DFT results

r²SCAN predicts that monoclinic Ca$_{5}$Al$_{2}$Si$_{3}$O$_{14}$ (C2/c) has an electrons per atom (filled shells, Al 3p) of 0.7, a band centre from the valence band top (filled shells, Al 3p) of -5.09 eV, an electrons per atom (filled shells, Si 3p) of 0.9, a band centre from the valence band top (filled shells, Si 3p) of -4.85 eV, an electrons per atom (filled shells, O 2p) of 5.3 and a band centre from the valence band top (filled shells, O 2p) of -2.84 eV. r²SCAN gives tetragonal HfZr$_{5}$In$_{4}$ (P4/mmm) an elastic constant (C11) of 178 GPa, an elastic constant (C12) of 47.8 GPa, an elastic constant (C13) of 78.0 GPa, an elastic constant (C33) of 141 GPa, an elastic constant (C44) of 81.8 GPa and an elastic constant (C66) of 27.3 GPa. HSE gives monoclinic TlTi$_{5}$Se$_{8}$ (C2/m) a sizes of the largest moments within atomic spheres (Ti) of 0.83 μB. r²SCAN+rVV10 predicts that trigonal KLiTcBr$_{6}$ (P$\bar{3}$1c) has a formation energy of -1.14 eV/atom. HSE predicts that orthorhombic Ni$_{4}$PdPt$_{5}$ (Pmmm) has a calculated band gap of 0.00 eV. r²SCAN predicts that monoclinic Hg$_{5}$Tl$_{2}$Te (Cm) has a formation energy of -0.10 eV/atom. r²SCAN gives Nb2BSb (P63/mmc) a mean interband ε2 from 800 to 2500 nm of 35. r²SCAN gives monoclinic SrAg$_{2}$SnF$_{8}$ (P2/m) a distance to the next valence band of 0.17 eV. r²SCAN+rVV10 gives monoclinic Mg(H$_{2}$SO$_{4}$)$_{2}$(HSO$_{4}$)$_{2}$ (P2$_{1}$/c) a bulk modulus of 24 GPa. r²SCAN predicts that cubic VMnFeRu (F$\bar{4}$3m) has a formation energy of -0.11 eV/atom. r²SCAN+rVV10 gives orthorhombic Rb$_{2}$LiHgCl$_{5}$ (Cmc2$_{1}$) a formation energy of -1.78 eV/atom. r²SCAN+rVV10 predicts that orthorhombic Y$_{5}$CoTe$_{2}$ (Pnma) has a mean Bader basin volume (Y) of 19.8 Å³, a mean Bader basin volume (Co) of 33.4 Å³ and a mean Bader basin volume (Te) of 39.2 Å³. r²SCAN+rVV10 gives monoclinic Ba$_{3}$Pt$_{2}$Sb$_{4}$ (C2/m) a nearest neighbours (Pt–Sb) of 2.64 Å and a nearest neighbours (Ba–Sb) of 3.51 Å. r²SCAN gives Na2CoH5 (P4/mmm) an electron mass (in the ab plane) of 12 m_e and an electron mass (along c) of 0.27 m_e. r²SCAN+rVV10 gives monoclinic VSe$_{3}$ (P2$_{1}$/m) a largest spin moment within a sphere of 1.31 μB. r²SCAN gives tetragonal Sr$_{2}$Ir$_{3}$ZnGe$_{4}$ (P$\bar{4}$m2) a formation energy of -0.54 eV/atom. r²SCAN gives tetragonal LaYSi (P4/nmm) a states at the Fermi level of 0.53 per eV per atom. r²SCAN+rVV10 predicts that orthorhombic TlAgCu$_{2}$Br$_{4}$ (I222) has a quadrupole coupling size (Cu) of 37.1 MHz, a highest NQR line (Cu) of 18.7 MHz, a field gradient Vzz (Br) of 14.8 ×10²¹ V/m², a field gradient's asymmetry (Br) of 0.84, a quadrupole coupling size (Br) of 111 MHz and a highest NQR line (Br) of 61.5 MHz. r²SCAN+rVV10 predicts that monoclinic SrP$_{2}$S$_{6}$ (C2/c) has an electron effective mass of 2.00 m_e. r²SCAN+U gives tetragonal Ba$_{2}$ZrWO$_{6}$ (I4/mmm) a largest spin moment within a sphere of 0.88 μB. r²SCAN predicts that tetragonal MnPt$_{9}$Zn$_{2}$ (P4/mmm) has a site moments (Mn) of 4.02 μB. r²SCAN+rVV10 gives tetragonal K$_{2}$CdGeSe$_{4}$ (I$\bar{4}$2m) an energy above hull of 0.0 meV/atom, a cohesive energy of 3.22 eV/atom and a density of 4.47 g/cm³. r²SCAN predicts that rhombohedral CaNi$_{6}$Al$_{12}$ (R$\bar{3}$m) has a plasma frequency of 1.66 eV, a rms Fermi velocity of 3.56 ×10⁵ m/s, a resistivity times mean free path of 69.7 ×10⁻¹⁶ Ω m², a lowest plasma frequency of 1.56 eV, a highest plasma frequency of 1.86 eV and a resistivity times mean free path along best axis of 52.7 ×10⁻¹⁶ Ω m². r²SCAN + SOC gives trigonal NaTlSiF$_{6}$ (P312) a r2SCAN gap with the coupling of 5.64 eV.